First-principles data

When In$_3$Se$_4$ (R-3m, No. 166) is calculated with r²SCAN+rVV10 (remark: without LO-TO splitting), the ω$_{max}$(Γ) is 201 1/cm.